DFT results

CuFe (P-6m2)
functional: DFT (PBEsol)
ρ: 8.848 g/cm³
mean nearest-neighbor separation: 2.473 angstrom
cell length a: 2.473 angstrom
unit-cell edge length c: 4.230 angstrom
avg. NN distance at the Cu site (12 neighbors): 2.513 angstrom

zincblende cadmium sulfide (F-43m, no. 216), uniaxial strain ∥ [001]: -1.5%
functional: DFT (PBEsol)
ρ: 4.847 g/cm³
mean nearest-neighbor separation: 2.524 angstrom
smallest first-neighbour distance of cadmium: 2.524 angstrom
largest Cd–ligand distance in the first coordination shell: 2.524 angstrom
strain averaged over the two transverse directions: 0.642 %
observed: unstrained CdS (cubic, F-43m): density 4.82 g/cm³

In5BN6 (P31m, no. 157)
functional: DFT-LDA
ρ: 7.099 g/cm³
mean nearest-neighbor separation: 1.892 angstrom
cell length a: 5.792 angstrom
unit-cell edge length c: 5.385 angstrom
avg. NN distance at the B site (4 neighbors): 1.614 angstrom

InAlSb2 (R3m)
functional: DFT (PBEsol)
ρ: 5.019 g/cm³
mean nearest-neighbor separation: 2.706 angstrom
cell length a: 4.484 angstrom
unit-cell edge length c: 21.97 angstrom
avg. NN distance at the In site (4 neighbors): 2.792 angstrom

CaSrTi2O6 (P4/mmm, no. 123)
functional: DFT (PBEsol)
ρ: 4.574 g/cm³
mean nearest-neighbor separation: 2.094 angstrom
cell length a: 5.475 angstrom
unit-cell edge length c: 3.869 angstrom
avg. NN distance at the Ca site (12 neighbors): 2.729 angstrom

WSSe (P-3m1, no. 164)
functional: PBE+D3(BJ)
ρ: 8.777 g/cm³
mean nearest-neighbor separation: 2.471 angstrom
cell length a: 3.214 angstrom
unit-cell edge length c: 24.95 angstrom

PtIr3SiGe3 (Pm, no. 6)
functional: DFT (PBE)
ρ: 13.36 g/cm³
mean nearest-neighbor separation: 2.466 angstrom
cell length a: 5.593 angstrom
lattice constant b: 3.581 angstrom
unit-cell edge length c: 6.316 angstrom
interaxial angle β in the conventional cell: 90.27 °

Ta2TiCN2 (Cm, no. 8)
functional: DFT (PBE)
ρ: 10.89 g/cm³
mean nearest-neighbor separation: 2.088 angstrom
cell length a: 10.36 angstrom
lattice constant b: 5.828 angstrom
unit-cell edge length c: 5.278 angstrom
interaxial angle β in the conventional cell: 120.6 °

CuBiN2 (I-42d)
functional: DFT-LDA
ρ: 8.896 g/cm³
mean nearest-neighbor separation: 2.036 angstrom
cell length a: 4.728 angstrom
unit-cell edge length c: 10.04 angstrom

PtPd (Pm-3m, no. 221)
functional: DFT (PBEsol)
ρ: 16.82 g/cm³
mean nearest-neighbor separation: 2.684 angstrom
cell length a: 3.099 angstrom
avg. NN distance at the Pt site (8 neighbors): 2.684 angstrom

iron diselenide (P-3m1, no. 164)
functional: PBE+D3(BJ)
remark: not the ground state
ρ: 6.655 g/cm³
mean nearest-neighbor separation: 2.387 angstrom
cell length a: 3.405 angstrom
unit-cell edge length c: 5.312 angstrom
minimum distance from Fe to any other atom: 2.387 angstrom
observed: FeSe2 (ferroselite, Pnnm): density 7.134 g/cm³ (298 K, X-ray cell volume)

WNbSe2Te2 (P-6m2, no. 187)
functional: rev-vdW-DF2
ρ: 8.130 g/cm³
mean nearest-neighbor separation: 2.674 angstrom
cell length a: 3.494 angstrom
unit-cell edge length c: 13.33 angstrom
avg. NN distance at the Nb site (6 neighbors): 2.616 angstrom

MoGeNi (I4mm, no. 107)
functional: DFT (PBEsol)
ρ: 9.541 g/cm³
mean nearest-neighbor separation: 2.492 angstrom
cell length a: 2.875 angstrom
unit-cell edge length c: 9.570 angstrom

NaBiSn2O6 (P4mm)
functional: r2SCAN meta-GGA
ρ: 6.954 g/cm³
mean nearest-neighbor separation: 2.106 angstrom
cell length a: 5.754 angstrom
unit-cell edge length c: 4.078 angstrom
avg. NN distance at the Sn site (6 neighbors): 2.048 angstrom

boron phosphide (P-6m2, no. 187)
functional: rev-vdW-DF2
ρ: 2.175 g/cm³
mean nearest-neighbor separation: 1.853 angstrom
cell length a: 3.210 angstrom
unit-cell edge length c: 7.151 angstrom
avg. NN distance at the P site (3 neighbors): 1.853 angstrom
observed: BP (cubic, F-43m): density 2.9 g/cm³ (298 K)

ZrMoS4 (Cm, no. 8)
functional: r²SCAN+D3(BJ)
ρ: 4.427 g/cm³
mean nearest-neighbor separation: 2.447 angstrom
cell length a: 12.20 angstrom
lattice constant b: 3.336 angstrom
unit-cell edge length c: 5.906 angstrom
interaxial angle β in the conventional cell: 100.1 °